Computed values

* hexagonal GaN (space group P63mc, hexagonal), struck N lattice atom, wurtzite structure, bonded to 4 Ga, 192-atom cell at 0 K, kicked about 3° off the line of one of its bonds, towards that neighbour, 3° from pointing at a bonded neighbour, 71° from the c axis, on a line that passes 0.1 Å from the Ga atom 1.9 Å ahead, one trajectory after a recoil of 29.7 eV: r2SCAN molecular dynamics kinetic energy of the struck atom (at 25.94 fs) 8.70 eV, kinetic energy of the struck atom (at 39 fs) 1.78 eV, kinetic energy of the struck atom (at 58.17 fs) 1.83 eV, kinetic energy of the struck atom (at 88.88 fs) 0.13 eV, kinetic energy of the struck atom (at 132.32 fs) 0.25 eV, kinetic energy of the struck atom (at 195.67 fs) 0.29 eV
* cubic BN (space group F-43m, cubic), struck B lattice atom, bonded to 4 N, 184-atom cell at 0 K, kicked along [1 1 0.17], 28° from pointing at a bonded neighbour, on a line that passes 0.3 Å from the B atom 2.5 Å ahead, one trajectory after a recoil of 51.4 eV: r2SCAN molecular dynamics kinetic energy of the struck atom (at 22.5 fs) 4.23 eV, kinetic energy of the struck atom (at 35.51 fs) 0.42 eV, kinetic energy of the struck atom (at 50.6 fs) 1.51 eV, kinetic energy of the struck atom (at 76.95 fs) 1.18 eV, kinetic energy of the struck atom (at 115.14 fs) 0.92 eV, kinetic energy of the struck atom (at 172.15 fs) 0.03 eV